When CrSc2C2 (space group C2/m) is calculated with PBEsol, the ΔHf is -0.41 eV/atom.